## (10-10) Al5GaN6 surface in P31m, 14.1 Å film
PBE results
electron affinity (EA): 2.96 eV